Simulation summary

At the one-shot HSE06 on r²SCAN+rVV10 orbitals and geometries level, a free-standing (110) slab of monoclinic (P21/c) HfO2 with 8 cation layers (at -1.5% biaxial strain, bare) (remark: not checked against measurements) shows a surface energy (mean of both faces, relative to the equally strained crystal) of 1.57 J/m2, an E − E_bulk(monoclinic P21/c, unstrained) of 476.5 meV per cation and an excess energy of the equally strained parent bulk over the zero-strain bulk monoclinic polymorph (P21/c) of 25.0 meV per cation.
At the r²SCAN on r²SCAN+rVV10 geometries level, a slab model of the antipolar orthorhombic Pbca ZrO2 (001) surface (free-standing, 5 cation layers) (indexed on a 10.1 × 5.3 × 5.1 Å cell, bare) (remark: not checked against measurements) shows a surface energy (mean of both faces) of 1.78 J/m2, an energy difference E − Em (m: bulk monoclinic P21/c phase) of 629.7 meV per cation, an energy of the parent bulk crystal relative to the bulk monoclinic (P21/c) phase of 39.8 meV per cation and a magnitude of the vacuum-level step across the film of 0.00 eV.
According to LDA on r²SCAN+rVV10 geometries, a free-standing (010) slab of nonpolar orthorhombic (Pbcn) Hf0.5Zr0.5O2 with 4 cation layers (indexed on a 4.9 × 5.7 × 5.2 Å cell, Hf and Zr in alternate planes, bare) (remark: not checked against measurements) has a surface energy (mean of both faces) of 1.50 J/m2, an energy difference E − Em (m: bulk monoclinic P21/c phase) of 798.9 meV per cation, an energy of the parent bulk crystal relative to the bulk monoclinic (P21/c) phase of 194.4 meV per cation and a magnitude of the vacuum-level step across the film of 0.15 eV.